Calculations on Ag2CdPbO4 (space group #121) with DFT-PBEsol yield an electronic DOS in a window of about ±0.2 eV centered on the Fermi energy of 0.328 states/eV per atom.